Simulation summary

* AgHg2BSe4 (space group I-4): PET-OMat-S+D3(BJ) (machine-learned potential) (remark: without LO-TO splitting) highest-frequency Γ mode without LO–TO splitting 537 cm^-1
* AlAsO4 (space group Cmmm): r²SCAN CBM effective mass 0.33 m_e